DFT results

compound	symmetry	system	functional	remark	result
amorphous Al2O3 surface with an OH density of 7.2 nm⁻²	-	reaction [C2H5S]* + MoO2Cl2 → Cl* + [C2H5S]MoO2Cl at a full inhibitor layer of ethanethiol (bound by EtSH + OH* → C2H5S* + H2O; 4.5 per nm²), less one molecule per cell,, 1.11 nm² of surface per supercell	rev-vdW-DF2//r2SCAN+rVV10	not checked against measurements; one patch of a glass that a learned potential made; the slab has a lower form	transition-state energy (relative to the separated reactants) -0.47 eV; activation barrier (from the adsorbed state) 0.51 eV; reaction energy (from the separated reactants to the adsorbed products) -1.02 eV; reaction energy (from the separated reactants to the separated products) -0.31 eV
isolated Ir adatom at the A step of stepped Rh(111) (square microfacet)	-	-	RPBE	the same calculation in r2SCAN+rVV10 missed its lab check on metal adatoms; the adatom is metastable, as it's lower once it enters or rearranges the surface	adsorption energy at the step's foot, from the free atom (negative if bound) -5.732 eV
homogeneous gas reaction in which Co(CO)3 oxidatively adds CH3CH2I to afford Co(C2H5)I(CO)3	-	-	PBE0-D3(BJ)//ωB97X-D3(BJ)	the same calculation in ωB97M-V missed its lab check on transition metals' reaction enthalpies; the path may end in a higher isomer of the product	reaction enthalpy at 298 K -78.5 kJ/mol
reaction CH2C(O)CHCO* + O* → CHC(O)CHCO* + OH* on the Ru(10-11) surface	-	-	r2SCAN+rVV10//rev-vdW-DF2	the same calculation in rev-vdW-DF2 missed its lab check	activation barrier from the separately adsorbed reactants 1.81 eV
c-silicon	-	arsenic–zinc defect pair (As_Si–Zn_Si), charge +1, spin 1, about C3v symmetry, nucleus: As with 3 Si at 2.39 Å and 1 Zn at 2.44 Å, part of the defect, 2.44 Å from the atom with the most spin	HSE06	the ground state is unsure; probably depends on the cell's size; rough, as it's sensitive to the k-mesh; the isotropic part lacks core polarization; in a test radical the isotropic part was over 25% off the all-electron value	principal ⁷⁵As hyperfine value (smallest in size) -19.3 MHz; principal ⁷⁵As hyperfine value (middle in size) -19.3 MHz; principal ⁷⁵As hyperfine value (largest in size) -24.3 MHz
Al(N(CH3)2)2(Cp)* → Al(N(CH3)2)2* + (Cp)* on the Al/Ir-terminated IrAl(110) surface	-	-	harmonic transition-state theory on r2SCAN+rVV10//rev-vdW-DF2	the same calculation in rev-vdW-DF2 missed its lab check on barriers; the barrier may be too low, as DFT didn't follow the whole path	log10 of the forward rate constant in s⁻¹ (200 °C) 7.0; log10 of the forward rate constant in s⁻¹ (300 °C) 8.2; log10 of the forward rate constant in s⁻¹ (400 °C) 9.0; log10 of the backward rate constant in s⁻¹ (300 °C, per site at unit coverages) 6.3; log10 of the reaction probability per collision from the gas (300 °C) 0.0
magnesium aluminum oxide spinel	-	chromium interstitial	r2SCAN with HSE06 band edges	a lower state may be missing; less sure for a partly filled d or f shell; the host's gap may be too narrow	transition level above valence band (+2/+1) 5.12 eV; transition level below conduction band (+2/+1) 2.07 eV; transition level above valence band (+1/0) 6.46 eV; transition level below conduction band (+1/0) 0.72 eV
hydrogen interstitial defect in a-Ga-Zn-O, Ga/Zn = 2/1	-	structure 4, 168 atoms per cell	r2SCAN + transition-state theory	a learned potential made the glass; the activation energy is too high, to judge by measurements	activation energy of the defect's diffusivity (charge +1, 100 to 400 °C) 1.37 eV; log10 of the diffusivity's Arrhenius prefactor in cm²/s (charge +1, 100 to 400 °C) -0.5
tetragonal molybdenum disilicide	I4/mmm, tetragonal	nickel substituting for silicon	RPBE	not checked against measurements; it's magnetic in only some functionals	formation energy relative to that of Ni's most stable site (extreme Mo-rich limit, where a native defect costs no energy) 0.00 eV; formation energy relative to that of Ni's most stable site (extreme Si-rich limit, where a native defect costs no energy) 4.06 eV; formation energy relative to that of Ni's most stable site (chemical potentials midway between their two extremes) 0.04 eV
SiHOH/Mo(110)	-	-	RPBE//rev-vdW-DF2	the same calculation in rev-vdW-DF2 missed its lab check	formation energy (against H2O(g), SiH4(g) and H2(g)) -2.03 eV
gas-phase dissociative electron attachment e⁻ + SiH2(NEtMe) → SiH2 + NEtMe⁻	-	-	ωB97M-V//ωB97X-D3(BJ)	not checked against measurements	thermochemical threshold energy at 0 K 2.25 eV
amorphous multicomponent oxide with In, Ga and Zn cations in a mole ratio of 2:2:1	-	O atom (bonded to 2 In and 1 Ga; 3.73 Å from the defect) at interstitial H (charge +1; as a hydroxyl; nearest metals Ga at 2.3 Å, Ga at 2.5 Å, Zn at 2.6 Å, In at 2.7 Å and Zn at 3.2 Å)	HSE06 on r2SCAN geometries	such values missed their lab check; a learned potential made the glass	quadrupole coupling C_Q of ¹⁷O 3.66 MHz